| crystal | system | theory | result |
|---|---|---|---|
| product complex for the gas-phase ligand-exchange reaction TiF4 + Si2H6 → TiHF3 + SiH3SiH2F | multiplicity: singlet | ωB97X-D3(BJ) | r(Si–F) for the bond made in the reaction 1.66 Å; Si-F Mayer bond order (bond formed by the reaction) 0.86 |
| precursor complex in the gas-phase ligand metathesis of NbF5 with SiH2Cl2 giving NbClF4 and SiH2ClF | multiplicity: singlet | ωB97X-D3(BJ) | r(Si–F) for the bond made in the reaction 2.84 Å; Si-F Mayer bond order (bond formed by the reaction) 0.03 |
| TS for the homogeneous vapor-phase exchange of ligands that converts MoO2F2 and SiH2Cl2 into MoH(O)2F and SiHCl2F | singlet PES | ωB97X-D3(BJ) | bond-forming Si···F distance 1.88 Å; Si–F Mayer bond order (forming bond) 0.56 |
| gaseous SiF(OMe)3⁺ | doublet, cation of: fluorotrimethoxysilane | ωB97X-D3(BJ) | d(Si–F) 1.564 Å; shortest Si–O bond length (central atom to ligand) 1.575 Å; longest Si–O distance from the central atom to a ligand 1.751 Å; minimum F-Si-O angle 104 degrees; widest angle at silicon between Si–F and Si–O bonds 116 degrees; θ_min(O–Si–O) 97 degrees |
| second transition state in the aqueous cleavage of the Si-F bond of Si(OSiH3)3-F (a cluster model of fluorinated SiO2) by H3PO4 | 3 further explicit waters, etchant at 1 mol/L, associative path; at this point: Si-F breaks and H transfer | B3LYP-D4/C-PCM | silicon–fluorine separation along the bond to the leaving group 2.096 Å; unsigned wavenumber of the imaginary mode 169 cm^-1 |
| gaseous SiF(NH2)2⁻ | singlet, anion of: diamidofluorosilicon | ωB97X-D3(BJ) | d(Si–F) 1.723 Å; distance between the central Si atom and a coordinating N atom 1.805 Å; θ_F-Si-N 99 degrees; N–Si–N angle 97 degrees |
| gaseous SiFI2⁻ | singlet, anion of: fluorodiiodosilyl radical | ωB97X-D3(BJ) | d(Si–F) 1.648 Å; distance between the central Si atom and a coordinating I atom 2.611 Å; θ_F-Si-I 97 degrees; I–Si–I angle 97 degrees |
| gaseous SiF2(NMe2) | name: (dimethylamido)difluorosilicon | ωB97X-D3(BJ) | distance between the central Si atom and a coordinating F atom 1.604 Å; d(Si–N) 1.703 Å; F–Si–F angle 108 degrees; θ_F-Si-N 108 degrees |